freestanding (011)-oriented monoclinic HfO2 (P21/c) thin film with a thickness of 8 cation layers, with 1 × (O replaced by 2 Cl) on each face per 37 Å² cell by r2SCAN on r2SCAN+rVV10 geometries (remark: not checked against measurements) => surface formation energy (mean of both faces, relative to the crystal and free HCl and H2O at 0 K) 0.56 J m⁻², E_form referenced to monoclinic P21/c bulk and free molecular HCl and H2O at 0 K 163.7 meV per cation, E_sub per substitution of 2 Cl for one O on the pristine slab, using HCl and producing H2O (negative when energetically favoured) -2.766 eV, magnitude of the vacuum-level step across the film 0.00 eV
freestanding (-111)-oriented monoclinic ZrO2 (P21/c) thin film with a thickness of 5 cation layers, with 3 HCl taken up on each face per 44 Å² cell by r2SCAN+rVV10 (remark: not checked against measurements) => surface formation energy (mean of both faces, relative to the crystal and free HCl at 0 K) -0.27 J m⁻², ΔE vs. bulk m-phase (P21/c) and free HCl at 0 K -74.5 meV per cation, E_ads per HCl on the clean slab (negative if exothermic) -1.506 eV
a free-standing (001) film of 6 cation layers cut from tetragonal (P42/nmc) Hf0.5Zr0.5O2, indexed on a 3.6 × 3.6 × 5.2 Å cell, Hf and Zr in alternate planes, at +3% biaxial strain, bare, held to its symmetry by one-shot HSE06 on r2SCAN+rVV10 orbitals and geometries (remark: not checked against measurements; keeps its phase only while its symmetry is held) => surface formation energy (mean of both faces, relative to the equally strained crystal) 1.26 J m⁻², relative energy (unstrained monoclinic P21/c bulk taken as zero) 597.5 meV per cation